First-principles data

* W(CO)5 on tetragonal WSi2(112) with Si termination: rev-vdW-DF2 shortest bond from adsorbate W to surface Si 2.50 Å, shortest bond from adsorbate W to surface W 3.13 Å, shortest bond from adsorbate C to surface Si 1.86 Å, shortest bond from adsorbate C to surface W 2.38 Å, shortest bond from adsorbate O to surface Si 1.67 Å, longest W-C bond length within the adsorbate 2.18 Å